formula & symmetry & functional & E_form [eV atom⁻¹] \\
\hline
La2Ge5 & Cmmm & r²SCAN & -0.56 \\